First-principles data

1. GePH4Cl3 [R3m]: r²SCAN+D4 ρ 2.15 g/cm3, formation energy ΔEcp relative to the most competing phases -1 meV per atom
2. monoclinic K3PdO2 (potassium palladium oxide) [C2/m]: DFT-r2SCAN ΔHf -1.02 eV per atom
3. monoclinic Mn4NCl5 [C2/m]: r²SCAN+U+rVV10 calculated band gap Eg 2.81 eV
4. monoclinic La2FeVO6 (lanthanum iron vanadium oxide) [P2_1/c]: r²SCAN+U ρ 6.54 g/cm3, formation energy ΔEcp relative to the most competing phases 7 meV per atom